{"compound": "Ge2HfSi6Ti2Zr", "space_group": "C2", "method": "r2SCAN", "calculated density [g cm⁻³]": 6.013, "⟨dNN⟩ [Å]": 2.606, "lattice parameter a [Å]": 8.793, "lattice parameter b [Å]": 8.561, "lattice parameter c [Å]": 4.984, "β (conventional cell) [degrees]": 90.13}
{"compound": "Cd3S4Zn", "space_group": "P-43m", "method": "MACE-MPA-0 (machine-learned potential)", "energy relative to the composition-weighted average of CdS and ZnS in their F-43m forms [meV per atom]": 10.41}
{"compound": "(0001)-oriented hcp copper surface", "system": "8.4 Å film", "method": "PBE", "z_max − z_min of the slab's atomic positions [Å]": 6.267, "shortest nearest-neighbor distance [Å]": 2.564}
{"compound": "PtSSe3V", "space_group": "Pm", "method": "PBE+D3(BJ)", "maximum site-projected spin moment [μB]": 1.083}
{"compound": "ClCsFH", "space_group": "Ima2", "system": "selenium substituting for chlorine, 1 in 8", "method": "r2SCAN+D4", "net spin magnetic moment per cell [μB]": 1, "maximum site-projected spin moment [μB]": 0.223}
{"compound": "Mo2STe3", "space_group": "P-3m1", "system": "indium substituting for molybdenum (next to 6 Te), 1 in 12", "method": "LDA", "remark": "doubtful", "net spin magnetic moment per cell [μB]": 0.001, "maximum site-projected spin moment [μB]": 0.000}
{"compound": "Rb4Pd3Ni3S8", "space_group": "C2", "system": "Ga substituting for Ni (site 3 of 3), 1 in 6", "method": "PBE", "remark": "doubtful", "substitution energy E_sub [eV]": 0.87}
{"compound": "β-Ge3N4", "space_group": "P63/m", "system": "(0001) surface, 4.6 Å film", "method": "TPSS", "ionization energy [eV]": 6.10}
{"compound": "MoS7TeW3", "space_group": "Cm", "system": "free-standing 2D crystal, 1 layer", "method": "LDA", "mh* (harmonic average over directions) [m0]": 0.819}
{"compound": "Hf3S2Se2Te2", "system": "arsenic substituting for tellurium in a sheet, 1 in 6", "method": "PBEsol", "D(E) averaged from about 0.4 eV below to about 0.4 eV above EF [states/eV per atom]": 0.140}
{"compound": "Co2NiSi6", "space_group": "P-3m1", "system": "manganese substituting for cobalt, 12.5% Mn", "method": "PBE", "D(E) averaged from about 0.4 eV below to about 0.4 eV above EF [states/eV per atom]": 0.315, "spin polarization around the Fermi energy [%]": -3.94}
{"compound": "As2P2Zn4Zr", "space_group": "P4/mmm", "system": "neutral arsenic monovacancy (4-fold site), 36-atom cell", "method": "PBEsol", "average outward breathing displacement of the defect's nearest neighbours [Å]": 0.206, "largest host-atom relaxation distance [Å]": 0.317}
{"compound": "(010)-oriented AlGaInP3 surface", "space_group": "Cm", "system": "6.0 Å film", "method": "MS2", "remark": "doubtful: it includes the strain energy of another functional's geometry", "surface energy γ [J/m²]": 0.91}
{"compound": "(110)-oriented B2 CoFe surface", "space_group": "Pm-3m", "system": "16.1 Å film", "method": "PBE", "E_vac − EF [eV]": 4.82}
{"compound": "Ag4IBr3", "space_group": "Pm-3m", "method": "SevenNet-0 (machine-learned potential)", "E_f [eV per atom]": -0.39}
{"compound": "(100)-oriented Ga2NP surface", "space_group": "Pmn21", "system": "5.2 Å film", "method": "PBE+D4", "remark": "doubtful: it includes the strain energy of another functional's geometry", "surface energy γ [J/m²]": 1.07}
{"compound": "AsIn2Sb", "space_group": "I-42d", "method": "PBEsol", "D(E) averaged from about 0.4 eV below to about 0.4 eV above EF [states/eV per atom]": 0.419}
{"compound": "Al4AsP2Sb", "space_group": "R3m", "method": "LDA", "remark": "doubtful: the gap is so narrow that the bands may be inverted", "mh* (harmonic average over directions) [m0]": 0.258}
{"compound": "(11-20)-oriented CoPd surface", "space_group": "P-6m2", "system": "9.3 Å film", "method": "PET-OMat-S (machine-learned potential)", "surface energy γ [J/m²]": 1.69}
{"compound": "(11-20)-oriented AsGaInSb surface", "space_group": "R3m", "system": "4.3 Å film", "method": "PBEsol", "ionization energy [eV]": 4.99}
{"compound": "Si2Sn", "space_group": "Cm", "method": "revPBE", "remark": "doubtful: it includes the strain energy of another functional's geometry", "E_f [eV per atom]": 0.14}
{"compound": "V2STe2", "space_group": "P-6m2", "system": "(11-20) surface, 7.5 Å film", "method": "PBEsol", "D(E) averaged from about 0.2 eV below to about 0.2 eV above EF [states/eV per atom]": 0.526, "spin polarization around the Fermi energy [%]": -13.60, "maximum site-projected spin moment [μB]": 0.904}
{"compound": "Sr2MnO4", "space_group": "I4/mmm", "system": "neutral Mn-on-Sr antisite, 28-atom cell", "method": "revTPSS", "net spin magnetic moment per cell [μB]": 5, "maximum site-projected spin moment [μB]": 4.415}
{"compound": "Al2As2In3Sb3", "space_group": "Imm2", "method": "PET-OMat-S (machine-learned potential)", "remark": "without LO-TO splitting", "highest-frequency Γ mode without LO–TO splitting [cm⁻¹]": 316}